Computed values

Task: estimate the DD-PBE0 on HSE06 geometries result for a C–vacancy defect pair (C(Al)–Va(Al)) in α-aluminum oxide (charge -1, spin 1/2, about C1 symmetry, nucleus: Al with 6 O at 1.89 to 1.95 Å, part of the defect, 5.84 Å from the atom with the most spin) (remark: the isotropic part lacks core polarization).
Answer: isotropic ²⁷Al hyperfine coupling a 0.00 MHz and axial ²⁷Al hyperfine coupling b (A∥ = a + 2b) 0.10 MHz